Simulation summary

Crystal	Space group	System	Functional	Remark	Isotropic ¹³C hyperfine coupling constant [MHz]	¹³C anisotropic hyperfine parameter b (A∥ = a + 2b) [MHz]
4H-SiC	-	complex of an interstitial O atom and a Be-for-Si substitution, 4H polytype, charge -1, spin 1/2, on the quasi-cubic site of Si, about Cs symmetry, nucleus: C with 1 O at 1.36 Å and 2 Si at 1.81 Å, with the most spin	r²SCAN on HSE06 geometries	in a test radical the isotropic part was over 25% off the all-electron value	128	70.2
C	Fd-3m	Rh on C's site, charge 0, spin 1/2, about C3v symmetry, nucleus: C with 4 C at 1.49 to 1.56 Å and 1 Rh at 2.49 Å, 1.49 Å from the atom with the most spin, mean of 3 alike	r²SCAN on HSE06 geometries	in a test radical the isotropic part was over 25% off the all-electron value	-16.4	0.59